Q: What does r²SCAN give for Si: silicon with 3 B, 1 N and 1 H added, and 3 Si removed, in charge state −2, structure 94d7e6?
A: The energy from the start is -1.69 eV.